Task: estimate the r2SCAN result for Mg4CuAu2 (R-3m, #166).
Answer: enthalpy of formation -0.42 eV atom⁻¹

Task: estimate the r2SCAN+rVV10 result for C6H6AgN3O5 (P-1, #2).
Answer: enthalpy of formation -0.35 eV atom⁻¹

Q: What does r2SCAN give for Li3ErAs2 (P-3m1)?
A: The enthalpy of formation is -1.15 eV atom⁻¹.

Q: What does r2SCAN give for Sc5ZrNi6 (Cmmm)?
A: The enthalpy of formation is -0.45 eV atom⁻¹.